Calculated properties

Task: estimate the PBE result for the (001) surface of Ni3Sn4 (space group C2/m) (5.1 Å film).
Answer: mean NN distance 2.563 angstrom, film thickness measured between the outermost atomic centers 3.027 angstrom and minimum nearest-neighbour distance 2.539 angstrom

Q: What does RPBE give for a 2D form of Al2PN?
A: The EA is 3.62 eV.

Task: estimate the PBEsol result for a B(Si) center (site 1 of 5) in CSi5 (space group No. 187) (doped with 3.33% boron).
Answer: near-Fermi-level density of states (DOS, window half-width ≈ 0.4 eV) 0.141 states/eV per atom

Q: What does PBEsol give for Fe3Co5Pt2 intermetallic (space group No. 123) (remark: doubtful: it includes the strain energy of another functional's geometry)?
A: The formation enthalpy is -0.02 eV atom⁻¹.

Q: What does PBEsol give for a (010)-oriented YInB2N4 surface (space group No. 8) (5.8 Å thick) (remark: doubtful: it includes the strain energy of another functional's geometry)?
A: The specific surface energy is 0.88 J/m^2.

Task: estimate the r²SCAN result for a neutral N vacancy in TiMoN2 (space group P-6m2) (36-atom cell, from the pure elements) (remark: doubtful: it includes the strain energy of another functional's geometry).
Answer: E_form 3.66 eV

Task: estimate the PBE result for L12 Ag3Au.
Answer: near-Fermi-level density of states (DOS, window half-width ≈ 0.2 eV) 0.275 states/eV per atom

Task: estimate the PBEsol result for a neutral v(Ge) center (site 2 of 2) in Ge3Si3N8 (space group No. 5) (28-atom simulation cell).
Answer: total spin moment per cell 4 Bohr magnetons

Q: What does PBE+D3(BJ) give for a Pb(Bi) center (next to 6 Se) in Bi2Sb2Se3Te3 (space group No. 8) (substituted fraction x = 1/6)?
A: The ΔE_sub is 0.15 eV.

Q: What does PBE give for V substituting for Ta in TaSiC2 (space group P3m1) (1 in 9)?
A: The near-Fermi-level density of states (DOS, window half-width ≈ 0.4 eV) is 0.414 states/eV per atom.

Q: What does MACE-MPA-0 (machine-learned potential) give for In4GaSb5 (indium gallium antimonide) (space group No. 160)?
A: The average volume per atom is 34.9 Å3/atom.

Q: What does MACE-MPA-0 (machine-learned potential) give for L12 TiAl3 (space group Pm-3m)?
A: The average volume per atom is 15.5 Å3/atom.

Q: What does PBE give for MnNbO4 (manganese niobium oxide) (space group No. 65) (remark: not the ground state)?
A: The unit cell dimension a is 6.550 angstrom, the b is 7.139 angstrom and the unit-cell parameter c is 2.987 angstrom.

Q: What does PBEsol give for Li2Sc2Te3Se (space group R3m)?
A: The ρ is 3.882 g cm⁻³, the mean NN distance is 2.659 angstrom, the unit cell dimension a is 4.505 angstrom, the unit-cell parameter c is 41.30 angstrom, the average bond length from Te to its 4 closest atoms is 2.731 angstrom and the average bond length from Se to its 4 closest atoms is 2.647 angstrom.

Task: estimate the PBEsol+D3(BJ) result for a (11-20)-oriented InAlPSb surface (space group No. 160) (6.4 Å thick).
Answer: EA 4.61 eV

Q: What does LDA give for a (11-20)-oriented Y2C electride surface (space group No. 166) (7.2 Å thick) (remark: doubtful: it includes the strain energy of another functional's geometry)?
A: The specific surface energy is 1.40 J/m^2.

Q: What does PW91 give for theta-Al2Cu (space group No. 140)?
A: The theoretical VBM–CBM gap is 0.00 eV.
Experimentally, Al2Cu (I4/mcm) has a band gap of 0 eV (Al2Cu type, a metal, no gap).

Task: estimate the LDA result for a (110) slab of PtPdNi2 intermetallic (space group No. 47) (6.5 Å thick).
Answer: near-Fermi-level density of states (DOS, window half-width ≈ 0.2 eV) 1.915 states/eV per atom, spin polarization near E_F -62.56 % and largest atomic spin magnetic moment 0.863 Bohr magnetons

Task: estimate the PBE result for a (100) slab of TiMoCu2 intermetallic (space group No. 31) (6.6 Å thick).
Answer: mean NN distance 2.512 angstrom, film thickness measured between the outermost atomic centers 4.501 angstrom and minimum nearest-neighbour distance 2.410 angstrom

Task: estimate the PBEsol result for a neutral Mg(Zn) center in Mg3Zn2O5 (magnesium zinc oxide) (space group No. 166) (40-atom simulation cell).
Answer: mean outward displacement of first-shell atoms from the defect site -0.018 angstrom and largest displacement of a host atom 0.024 angstrom

Q: What does r²SCAN give for a Fe(Co) center in Co2PBr (space group No. 187) (doped with 25% iron)?
A: The near-Fermi-level density of states (DOS, window half-width ≈ 0.4 eV) is 0.657 states/eV per atom, the spin polarization near E_F is -13.09 %, the total spin moment per cell is 6.537 Bohr magnetons and the largest atomic spin magnetic moment is 2.988 Bohr magnetons.

Q: What does PBEsol give for the (100) surface of ZrTiSi2 (space group P21/m) (5.1 Å film)?
A: The specific surface energy is 2.03 J/m^2.

Q: What does SevenNet-0 (machine-learned potential) give for Ta2Si (tantalum silicide) (space group No. 140)?
A: The formation enthalpy is -0.59 eV atom⁻¹.
Experimentally, Ta2Si (I4/mcm) has a formation enthalpy of -30.7 kcal/mol (tetragonal).

Task: estimate the r2SCAN+rVV10 result for Si substituting for Se in Se (space group P3121) (1 in 27) (remark: doubtful: it includes the strain energy of another functional's geometry).
Answer: ΔE_sub 0.73 eV